Calculated properties

compound  space group  theory  remark  result
TiFeCo3Au  R3m  EAM (force field)  -  arithmetic mean of the Voigt and Reuss shear moduli 65.77 GPa; Hill Young's modulus E_H 175.5 GPa; largest normal-mode wavenumber at the simulation cell's Brillouin-zone center 413.5 cm^-1; mixing enthalpy with respect to F-43m TiCo4Au and F-43m TiFe4Au -5.439 meV/atom; Poisson's ratio (Voigt–Reuss–Hill average) 0.334; speed of sound (longitudinal, polycrystalline) 5.136 km/s
CdGaSn2  P4/mmm  PBEsol  -  arithmetic mean of the Voigt and Reuss shear moduli 3.74 GPa; Hill Young's modulus E_H 10.99 GPa; elastic stiffness c11 63.10 GPa; elastic stiffness c12 57.91 GPa; elastic stiffness c13 51.04 GPa; elastic stiffness c33 61.51 GPa
Ag2ZnHfTe4  I-4  SevenNet-l3i5 (machine-learned potential)  -  arithmetic mean of the Voigt and Reuss shear moduli 9.43 GPa; Hill Young's modulus E_H 26.13 GPa; elastic stiffness c11 45.34 GPa; elastic stiffness c12 33.62 GPa; elastic stiffness c13 34.45 GPa; elastic stiffness c33 47.02 GPa
Cd6TeS4Se  Cm  Stillinger-Weber (force field)  -  arithmetic mean of the Voigt and Reuss shear moduli 34.90 GPa; Hill Young's modulus E_H 86.78 GPa; largest normal-mode wavenumber at the simulation cell's Brillouin-zone center 373.7 cm^-1; mixing enthalpy with respect to P31m Cd6S5Se and P31m Cd6Te5Se 11.48 meV/atom; Poisson's ratio (Voigt–Reuss–Hill average) 0.243; speed of sound (longitudinal, polycrystalline) 4.431 km/s
Hf3NbCN3  Immm  PET-MAD-S 1.6 (machine-learned potential)  -  arithmetic mean of the Voigt and Reuss shear moduli 131.0 GPa; Hill Young's modulus E_H 329.4 GPa; Poisson's ratio (Voigt–Reuss–Hill average) 0.258; speed of sound (longitudinal, polycrystalline) 5.737 km/s; transverse elastic wave velocity in the polycrystal 3.278 km/s; Debye temperature from elastic wave velocities 478.8 K
ScInN2  R-3m  PET-OMAD-S (machine-learned potential)  -  arithmetic mean of the Voigt and Reuss shear moduli 102.8 GPa; Hill Young's modulus E_H 258.6 GPa; elastic stiffness c11 353.4 GPa; elastic stiffness c12 110.0 GPa; elastic stiffness c13 87.64 GPa; elastic stiffness c33 328.9 GPa
Pd7Cu  Fm-3m  EAM (force field)  -  arithmetic mean of the Voigt and Reuss shear moduli 50.75 GPa; Hill Young's modulus E_H 139.7 GPa; elastic stiffness c11 226.4 GPa; elastic stiffness c12 169.5 GPa; elastic stiffness c44 74.75 GPa; Poisson's ratio (Voigt–Reuss–Hill average) 0.376
MgScAu2Si2  P-6m2  MACE-MPA-0 (machine-learned potential)  -  arithmetic mean of the Voigt and Reuss shear moduli 37.97 GPa; Hill Young's modulus E_H 100.3 GPa; elastic stiffness c11 170.7 GPa; elastic stiffness c12 76.31 GPa; elastic stiffness c13 67.44 GPa; elastic stiffness c33 103.9 GPa
K2InGaH4  Amm2  MACE-MPA-0 (machine-learned potential)  -  arithmetic mean of the Voigt and Reuss shear moduli 9.73 GPa; Hill Young's modulus E_H 24.63 GPa; largest normal-mode wavenumber at the simulation cell's Brillouin-zone center 1495 cm^-1; mixing enthalpy with respect to Cmcm KGaH2 and Cmcm KInH2 8.322 meV/atom; Poisson's ratio (Voigt–Reuss–Hill average) 0.266; speed of sound (longitudinal, polycrystalline) 3.373 km/s
MnGaAl  P42/mmc  r²SCAN  doubtful  arithmetic mean of the Voigt and Reuss shear moduli 64.45 GPa; Hill Young's modulus E_H 157.8 GPa; elastic stiffness c11 219.3 GPa; elastic stiffness c12 -10.36 GPa; elastic stiffness c13 43.04 GPa; elastic stiffness c33 292.7 GPa
MgZr2Sn  I4/mmm  MACE-MPA-0 (machine-learned potential)  -  arithmetic mean of the Voigt and Reuss shear moduli 44.12 GPa; Hill Young's modulus E_H 114.8 GPa; elastic stiffness c11 131.2 GPa; elastic stiffness c12 88.01 GPa; elastic stiffness c13 74.38 GPa; elastic stiffness c33 131.0 GPa
Al5P3As2  Cm  MACE-MPA-0 (machine-learned potential)  -  arithmetic mean of the Voigt and Reuss shear moduli 41.04 GPa; Hill Young's modulus E_H 107.2 GPa; Poisson's ratio (Voigt–Reuss–Hill average) 0.306; empirically estimated Vickers hardness 6.197 GPa; speed of sound (longitudinal, polycrystalline) 7.122 km/s; transverse elastic wave velocity in the polycrystal 3.766 km/s
SrCuFeB2  I-4m2  SevenNet-l3i5 (machine-learned potential)  -  arithmetic mean of the Voigt and Reuss shear moduli 41.54 GPa; Hill Young's modulus E_H 107.8 GPa; elastic stiffness c11 201.2 GPa; elastic stiffness c12 35.07 GPa; elastic stiffness c13 54.46 GPa; elastic stiffness c33 122.8 GPa
YScN2  R3m  PET-MAD-S 1.6 (machine-learned potential)  -  arithmetic mean of the Voigt and Reuss shear moduli 133.8 GPa; Hill Young's modulus E_H 315.6 GPa; elastic stiffness c11 333.8 GPa; elastic stiffness c12 78.20 GPa; elastic stiffness c13 73.48 GPa; elastic stiffness c33 357.9 GPa
W8Pd  I4/mmm  EAM (force field)  -  arithmetic mean of the Voigt and Reuss shear moduli 137.7 GPa; Hill Young's modulus E_H 354.9 GPa; elastic stiffness c11 439.7 GPa; elastic stiffness c12 203.5 GPa; elastic stiffness c13 192.7 GPa; elastic stiffness c33 462.0 GPa
Cd4Te3Se  P-43m  PET-OMAD-S (machine-learned potential)  -  arithmetic mean of the Voigt and Reuss shear moduli 13.16 GPa; Hill Young's modulus E_H 35.84 GPa; largest normal-mode wavenumber at the simulation cell's Brillouin-zone center 164.4 cm^-1; mixing enthalpy with respect to F-43m CdTe and F-43m CdSe 10.43 meV/atom; Poisson's ratio (Voigt–Reuss–Hill average) 0.361; speed of sound (longitudinal, polycrystalline) 3.235 km/s
Cd4S2SeTe  Amm2  vdW-DF-C09  -  arithmetic mean of the Voigt and Reuss shear moduli 10.79 GPa; Hill Young's modulus E_H 30.52 GPa; Poisson's ratio (Voigt–Reuss–Hill average) 0.414; speed of sound (longitudinal, polycrystalline) 3.683 km/s; transverse elastic wave velocity in the polycrystal 1.410 km/s
V4Fe5CoAl2  I4/mmm  MACE-MPA-0 (machine-learned potential)  -  arithmetic mean of the Voigt and Reuss shear moduli 75.23 GPa; Hill Young's modulus E_H 195.5 GPa; largest normal-mode wavenumber at the simulation cell's Brillouin-zone center 348.5 cm^-1; Poisson's ratio (Voigt–Reuss–Hill average) 0.299; speed of sound (longitudinal, polycrystalline) 6.160 km/s; transverse elastic wave velocity in the polycrystal 3.297 km/s
Zr2TaRu6Zn3  Cmmm  PET-OMAD-S (machine-learned potential)  -  arithmetic mean of the Voigt and Reuss shear moduli 82.72 GPa; Hill Young's modulus E_H 218.1 GPa; Poisson's ratio (Voigt–Reuss–Hill average) 0.318; speed of sound (longitudinal, polycrystalline) 5.321 km/s; transverse elastic wave velocity in the polycrystal 2.747 km/s; Debye temperature from elastic wave velocities 373.6 K
Ru3Ni  Pmm2  MACE-MPA-0 (machine-learned potential)  -  arithmetic mean of the Voigt and Reuss shear moduli 145.6 GPa; Hill Young's modulus E_H 375.3 GPa; Poisson's ratio (Voigt–Reuss–Hill average) 0.289; speed of sound (longitudinal, polycrystalline) 6.565 km/s; transverse elastic wave velocity in the polycrystal 3.575 km/s; Debye temperature from elastic wave velocities 502.5 K
In4GaN3As2  R3m  PET-MAD-S 1.6 (machine-learned potential)  -  arithmetic mean of the Voigt and Reuss shear moduli 29.26 GPa; Hill Young's modulus E_H 79.07 GPa; elastic stiffness c11 119.3 GPa; elastic stiffness c12 66.01 GPa; elastic stiffness c13 64.13 GPa; elastic stiffness c33 182.3 GPa
TiAgZnGa  P4mm  PET-OMAD-S (machine-learned potential)  -  arithmetic mean of the Voigt and Reuss shear moduli 42.22 GPa; Hill Young's modulus E_H 112.0 GPa; elastic stiffness c11 154.9 GPa; elastic stiffness c12 71.48 GPa; elastic stiffness c13 94.25 GPa; elastic stiffness c33 137.5 GPa
Nb5Pt  Cmmm  PET-OMat-S (machine-learned potential)  -  arithmetic mean of the Voigt and Reuss shear moduli 53.01 GPa; Hill Young's modulus E_H 145.4 GPa; Poisson's ratio (Voigt–Reuss–Hill average) 0.371; speed of sound (longitudinal, polycrystalline) 5.020 km/s; transverse elastic wave velocity in the polycrystal 2.271 km/s; Debye temperature from elastic wave velocities 292.2 K
Ru4NiPd3P4  P-43m  SevenNet-0 (machine-learned potential)  -  arithmetic mean of the Voigt and Reuss shear moduli 42.35 GPa; Hill Young's modulus E_H 119.6 GPa; largest normal-mode wavenumber at the simulation cell's Brillouin-zone center 347.4 cm^-1; mixing enthalpy with respect to F-43m RuPdP and F-43m RuNiP 1.473 meV/atom; Poisson's ratio (Voigt–Reuss–Hill average) 0.413; speed of sound (longitudinal, polycrystalline) 5.729 km/s
SrMgTi2SnO8  Cm  rigid-ion Morse (force field)  -  arithmetic mean of the Voigt and Reuss shear moduli 33.52 GPa; Hill Young's modulus E_H 85.77 GPa; Poisson's ratio (Voigt–Reuss–Hill average) 0.279; speed of sound (longitudinal, polycrystalline) 5.029 km/s; transverse elastic wave velocity in the polycrystal 2.782 km/s; Debye temperature from elastic wave velocities 388.5 K
HfZr3Au4Al4  Imm2  MACE-MPA-0 (machine-learned potential)  -  arithmetic mean of the Voigt and Reuss shear moduli 55.76 GPa; Hill Young's modulus E_H 145.0 GPa; largest normal-mode wavenumber at the simulation cell's Brillouin-zone center 324.7 cm^-1; Poisson's ratio (Voigt–Reuss–Hill average) 0.300; speed of sound (longitudinal, polycrystalline) 4.410 km/s; transverse elastic wave velocity in the polycrystal 2.356 km/s
NaLi2Bi  R3m  PET-OMat-S (machine-learned potential)  -  arithmetic mean of the Voigt and Reuss shear moduli 11.51 GPa; Hill Young's modulus E_H 27.58 GPa; elastic stiffness c11 53.73 GPa; elastic stiffness c12 10.05 GPa; elastic stiffness c13 2.08 GPa; elastic stiffness c33 19.83 GPa
BaGe2O5 (barium digermanate)  P-1  PBEsol  -  arithmetic mean of the Voigt and Reuss shear moduli 56.51 GPa; Hill Young's modulus E_H 140.3 GPa; largest normal-mode wavenumber at the simulation cell's Brillouin-zone center 765.9 cm^-1; Poisson's ratio (Voigt–Reuss–Hill average) 0.241; speed of sound (longitudinal, polycrystalline) 5.221 km/s; transverse elastic wave velocity in the polycrystal 3.049 km/s
MgPt2In  P4/mmm  PET-MAD-S 1.6 (machine-learned potential)  -  arithmetic mean of the Voigt and Reuss shear moduli 53.60 GPa; Hill Young's modulus E_H 142.3 GPa; elastic stiffness c11 200.4 GPa; elastic stiffness c12 90.85 GPa; elastic stiffness c13 116.3 GPa; elastic stiffness c33 194.9 GPa
K2RuBr6  Fm-3m  SevenNet-l3i5 (machine-learned potential)  -  arithmetic mean of the Voigt and Reuss shear moduli 4.26 GPa; Hill Young's modulus E_H 11.39 GPa; elastic stiffness c11 15.51 GPa; elastic stiffness c12 9.76 GPa; elastic stiffness c44 5.54 GPa; Poisson's ratio (Voigt–Reuss–Hill average) 0.337
Ti4GaSn  C2/m  PET-OMAD-S (machine-learned potential)  -  arithmetic mean of the Voigt and Reuss shear moduli 59.96 GPa; Hill Young's modulus E_H 153.4 GPa; Poisson's ratio (Voigt–Reuss–Hill average) 0.279; speed of sound (longitudinal, polycrystalline) 5.589 km/s; transverse elastic wave velocity in the polycrystal 3.095 km/s; Debye temperature from elastic wave velocities 400.8 K
LuZrSbO6  P312  SevenNet-0 (machine-learned potential)  -  arithmetic mean of the Voigt and Reuss shear moduli 66.70 GPa; Hill Young's modulus E_H 173.0 GPa; elastic stiffness c11 270.4 GPa; elastic stiffness c12 132.0 GPa; elastic stiffness c13 97.37 GPa; elastic stiffness c33 154.5 GPa